DFT results

Compound	System	Theory	Remark	Result
Y-doped wurtzite Al₀.₇₅Sc₀.₂₅N with Y on 12.5% of cation sites	stress-free, one quasi-random Al30Sc12Y6N48 cell, uniform polarization reversal through the layered hexagonal structure	DFT (LDA)	not checked against measurements	ferroelectric switching energy barrier 75.7 meV per formula unit; relative energy of the reversed state (initial state = 0, dopants not redistributed) 8.9 meV per formula unit
ZrO₂:Sc (Pca2₁, 6.25% cation-site substitution, 1.56% of O sites vacant for charge balance)	(111) film at +2% biaxial strain, one quasi-random Zr30Sc2O63 cell, lowest unconstrained path found for polarization reversal in 32 formula units	DFT-PBEsol	not checked against measurements	ferroelectric switching energy barrier 12.0 meV per formula unit
ZrO₂:Bi (Pca2₁, 6.25% cation-site substitution, 1.56% of O sites vacant for charge balance)	stress-free, one quasi-random Zr30Bi2O63 cell, uniform polarization reversal with the polar and spacer layers swapping roles	DFT-PBEsol	not checked against measurements	ferroelectric switching energy barrier 38.9 meV per formula unit; relative energy of the reversed state (initial state = 0, dopants not redistributed) 24.6 meV per formula unit; Ps = ΔP/2 along the c axis 47.2 μC/cm2
AlN (wurtzite), Mg content 25% and Mo content 8.33% of cation sites	stress-free, one quasi-random Al32Mg12Mo4N48 cell, uniform polarization reversal through the layered hexagonal structure	DFT (LDA)	not checked against measurements; an electronic state is unsure; a structure wasn't relaxed in its final electronic state; sensitive to the k-mesh or electronic state	ferroelectric switching energy barrier 72.6 meV per formula unit; relative energy of the reversed state (initial state = 0, dopants not redistributed) 22.2 meV per formula unit
Hf₀.₅Zr₀.₅O₂:La (Pca2₁, 6.25% cation-site substitution, 1.56% of O sites vacant for charge balance)	(111) film at +3% biaxial strain, one quasi-random Hf15Zr15La2O63 cell, uniform polarization reversal with oxygen crossing the cation planes, through Pbcm	DFT (LDA)	not checked against measurements	ferroelectric switching energy barrier 152.9 meV per formula unit; relative energy of the reversed state (initial state = 0, dopants not redistributed) -5.2 meV per formula unit; Ps = ΔP/2 along the c axis 72.7 μC/cm2
polar o-phase ZrO₂ (Pca2_1) doped with Y on 6.25% of cation sites, with 1.56% of the O sites vacant for charge compensation and a further 1.56% vacant uncompensated	stress-free, one quasi-random Zr30Y2O62 cell, uniform polarization reversal with the polar and spacer layers swapping roles	DFT-PBEsol	not checked against measurements	ferroelectric switching energy barrier 30.0 meV per formula unit; relative energy of the reversed state (initial state = 0, dopants not redistributed) 6.6 meV per formula unit; Ps = ΔP/2 along the c axis 52.4 μC/cm2
wurtzite Al0.75Sc0.25N with La on 4.17% of the cation sites	stress-free, one quasi-random Al34Sc12La2N48 cell, lowest unconstrained path found for polarization reversal in 48 formula units	DFT-PBEsol	not checked against measurements	ferroelectric switching energy barrier 68.2 meV per formula unit
Ga-doped wurtzite Al₀.₈₃Sc₀.₁₇N with Ga on 8.33% of cation sites	stress-free, one quasi-random Al36Sc8Ga4N48 cell, uniform polarization reversal through the layered hexagonal structure	r²SCAN+rVV10	not checked against measurements	ferroelectric switching energy barrier 173.9 meV per formula unit; relative energy of the reversed state (initial state = 0, dopants not redistributed) 1.6 meV per formula unit
Hf₀.₅Zr₀.₅O₂:Gd (Pca2₁, 6.25% cation-site substitution, 1.56% of O sites vacant for charge balance)	(001) film at -1% biaxial strain, one quasi-random Hf15Zr15Gd2O63 cell, lowest unconstrained path found for polarization reversal in 32 formula units	r²SCAN+rVV10	not checked against measurements	ferroelectric switching energy barrier 31.8 meV per formula unit
ZrO₂:Mg (Pca2₁, 3.12% cation-site substitution, 1.56% of O sites vacant for charge balance)	(001) film at 0% biaxial strain, one quasi-random Zr31MgO63 cell, uniform polarization reversal with oxygen crossing the cation planes, through Pbcm	DFT-PBEsol	not checked against measurements	ferroelectric switching energy barrier 131.5 meV per formula unit; relative energy of the reversed state (initial state = 0, dopants not redistributed) 0.0 meV per formula unit; Ps = ΔP/2 along the c axis 65.4 μC/cm2
polar orthorhombic (Pca21) Hf0.5Zr0.5O2 with Ga on 6.25% of the cation sites and Ta on 6.25% of the cation sites	stress-free, one quasi-random Hf14Zr14Ga2Ta2O64 cell, uniform polarization reversal with oxygen crossing the cation planes, through Pbcm	DFT-PBEsol	not checked against measurements	ferroelectric switching energy barrier 143.2 meV per formula unit; relative energy of the reversed state (initial state = 0, dopants not redistributed) 3.0 meV per formula unit; Ps = ΔP/2 along the c axis 71.8 μC/cm2
B-doped wurtzite Al₀.₆₇Sc₀.₃₃N with B on 16.7% of cation sites	(0001) film at -2% biaxial strain, one quasi-random Al24Sc16B8N48 cell, lowest unconstrained path found for polarization reversal in 48 formula units	DFT-r2SCAN	not checked against measurements	ferroelectric switching energy barrier 56.3 meV per formula unit